First-principles data

| formula | case | theory | remark | binding energy Eb referenced to an isolated H atom, positive for a bound state, with the defect charge unchanged at -1 [eV] |
|---|---|---|---|---|
| a Ga vacancy with added H near the interface of amorphous SiO2 on amorphous InGaZnO4 (model 2) | 2.4 Å into the amorphous InGaZnO4 from interface 1 | r2SCAN | one site in one model; the defect moves or rebonds away from this site; includes a wider rearrangement of the stack; its depth differs with its charge; not checked against measurements | 4.06 |